Computed values

* C2H4(ads) → CH2CH(ads) + H(ads) on Ir(111) at a CH3C precoverage of 3.9 nm⁻², slab cell with a surface area of 1.03 nm²: optB88-vdW//rev-vdW-DF2 (remark: the same calculation in rev-vdW-DF2 missed its lab check on clean surfaces' barriers; any barrier to entering the layer is left out) transition-state level on the energy profile, with the gas-phase reactant as zero -0.53 eV
* wurtzite GaN with Sc on 33.3% of the cation sites, (0001) film at +1% biaxial strain, one quasi-random Ga32Sc16N48 cell: r2SCAN (remark: not checked against measurements) ε⊥^S (static, E ⊥ c) 10.94, static dielectric tensor component ε33 at fixed strain 13.90
* amorphous MoO3 with an OH density of 4.1 nm⁻², as a model of native Mo oxide, reaction butanal → butanal* (bound by its C and its O), A = 1.46 nm², P = 10 Pa: transition-state theory on HSE06-D3(BJ)//r2SCAN+rVV10 (remark: r2SCAN+rVV10 missed its lab check on sticking probabilities; a lower path may exist; one patch of a glass that a learned potential made; with estimated vibrations) log10(k/s⁻¹) from the adsorbed state at 250 °C 0.8
* beta-molybdenum disilicide (P6222), F at the Si position (F(Si)): r2SCAN with HSE06 band edges + a hydrogenic model with r2SCAN's band mass (remark: an unsure finite-size correction; a less sure level; this method missed its lab check) (-1/-2) charge transition level above the VBM 0.01 eV, (-1/-2) charge transition level below the CBM 0.53 eV
* the gas-phase reaction BH2 → BH + H: a collision-limit estimate on r2SCAN-D4//PBE0-D3(BJ) (remark: not checked against measurements; the program warned about an electronic state) log10 of the upper limit to the high-pressure-limit rate constant (s⁻¹) at 200 °C -26.0, log10 of the upper limit to the high-pressure-limit rate constant (s⁻¹) at 300 °C -18.7, log10 of the upper limit to the high-pressure-limit rate constant (s⁻¹) at 400 °C -13.6
* W (110), bare, reaction HfCp(NMe2)3 → C11H22HfN3* + H* (by C-H scission; HfCp(NMe2)3 = (cyclopentadienyl)tris(dimethylamido)hafnium) at a full inhibitor layer of benzotriazole (bound by benzotriazole → C6H5N3*; 2.0 per nm²), less one molecule per cell,, in-plane cell area 1.48 nm²: r2SCAN+rVV10 TS bond length of the reacting C–H pair 1.45 Å, TS bond length of the reacting H–W pair 1.84 Å, TS bond length of the reacting C–W pair 2.27 Å
* bare Mo(110), reaction Mo(PhEt)2 → C16H19Mo* + H* (by C-H scission; Mo(PhEt)2 = bis(ethylbenzene)molybdenum) at a full inhibitor layer of trimethoxy(propyl)silane (bound by Si(nPr)(OMe)3 → SiC5H13O2* + CH2O* + ½ H2; 2.0 per nm²), less one molecule per cell,, 1.54 nm² cell, gas at 10 Pa: transition-state theory on rev-vdW-DF2//r2SCAN+rVV10 (remark: not checked against measurements; from a constrained structure, not a true saddle; with estimated vibrations) log10 of the rate constant of the reverse reaction in s⁻¹ at 250 °C 3.0, lg of the reactive collision probability at the surface at 250 °C 0.0
* porous OSG low-k dielectric (SiCOH) with Si:CH3 = 3:2 (represented by Si27C18O45H54), one CH4 molecule, at the minimum-energy site of one simulation cell, centre 2.82 Å from the closest atom of the guest-free glass, closest contact H···H = 2.53 Å: r2SCAN+rVV10 (remark: not checked against measurements; the glass is a bond-switching model) binding energy of the dissolved species in the host (free gas as zero, negative if bound) -0.25 eV, solution-energy zero-point correction ΔE_ZPE 0.03 eV